## 4H-SnS2 (space group P63mc, hexagonal), Re-for-Sn substitution, 1 out of 8
r2SCAN+rVV10 results
ΔE_sub: 1.15 eV

## B5N4P (space group I-4)
mBEEF results
remark: doubtful
electron effective mass: 0.36 m_e

## Cd5Se8Sn3 (space group R-3m), neutral Sn monovacancy (VSn), 32-atom cell
DFT (PBEsol) results
D(E) averaged from about 0.4 eV below to about 0.4 eV above E_F: 0.209 states/eV per atom

## Co2RhSc4Zn (space group R-3m)
DFT (r2SCAN) results
E_f: -0.52 eV/atom

## CeCu2LiP2 (space group P-3m1)
DFT (r2SCAN) results
D(E) averaged from about 0.2 eV below to about 0.2 eV above E_F: 0.803 states/eV per atom
electron spin polarization in an energy window around E_F: 90.60 %
maximum atom-resolved spin moment: 0.821 μ_B

## Bi2SSe2(100) surface (space group Pnma), 11.5 Å film
TASK results
ionization potential (IP): 5.59 eV

## HfPd4Pt3(010) surface (space group Immm), 6.0 Å film
DFT (r2SCAN) results
average nearest-neighbour interatomic distance: 2.722 Å
height difference between the highest and lowest nuclei in the film: 4.012 Å
minimum interatomic distance: 2.697 Å

## AlIrTh (space group P31m), substitutional Fe impurity at the Ir site (FeIr) (next to 3 Al and 6 Th), 1 in 9
mBEEF results
D(E) averaged from about 0.4 eV below to about 0.4 eV above E_F: 0.677 states/eV per atom

## Ga4Pd3Y (space group P4/mmm), substitutional Ag impurity at the Pd site (AgPd) (8-fold site), 16.7% Ag
mBEEF results
D(E) averaged from about 0.4 eV below to about 0.4 eV above E_F: 0.440 states/eV per atom

## CdMg2O4Zn (space group Cmmm)
B3PW91 results
theoretical band gap: 2.85 eV

## AgTe2Tl3 (space group P21/c), neutral Te on the Ag site (TeAg), 24-atom cell, from the pure elements
PET-OMAD-S (machine-learned potential) results
E_form: 0.70 eV

## CoFePt(100) surface (space group Imm2), 6.6 Å film
DFT (PBEsol) results
surface energy: 2.45 J/m²

## BeCdO2(110) surface (space group I-42d), 8.2 Å film
DFT (r2SCAN) results
ionization potential (IP): 6.04 eV

## NiSi (space group Pmmn), substitutional Mg impurity at the Ni site (MgNi), 1 in 16
DFT (LDA) results
D(E) averaged from about 0.4 eV below to about 0.4 eV above E_F: 0.348 states/eV per atom

## LaCu10In (space group Pmmm), Pt substituting for Cu (site 3 of 5), 1 in 20
vdW-DF2 results
remark: doubtful: it includes the strain energy of another functional's geometry
ΔE_sub: -0.91 eV

## lithium niobite (LiNbO2), substitutional Ag impurity at the Nb site (AgNb), 1 in 8
hybrid DFT (HSE06) results
remark: doubtful
theoretical max. energy gap near E_F: 0.552 eV